Simulation summary

HSE06 predicts that the (010) face of monoclinic ZnCu₂SiO₄ [#12] (4.2 Å film) has a calculated E_g (direct) of 1.663 eV.

r²SCAN predicts that tetragonal NaBTiO₄ [#82] has a calculated E_g (direct) of 4.657 eV.

MGGAC predicts that monoclinic WTi₂CaO₈ [#12] has a calculated E_g (direct) of 2.865 eV.

mBEEF predicts that CaAg2Se2 [P-3m1] has a calculated E_g (direct) of 1.229 eV.

HSE06 predicts that the (112̄0) face of trigonal Al₄P₃As [#156] (3.9 Å film) has a calculated E_g (direct) of 3.150 eV.

PBEsol gives the (001) surface of CsHg2GaSe4 [I222] (9.1 Å film) a calculated E_g (direct) of 1.692 eV.

AM05 predicts that the (010) surface of RuBiSb [P21/c] (6.8 Å film) (remark: doubtful: the gap is so narrow that the bands may be crossed or inverted) has a calculated E_g (direct) of 0.062 eV.

r2SCAN+rVV10 gives a sheet of Sn2TeSe6 [C2/m] (2 layers) a calculated E_g (direct) of 1.250 eV.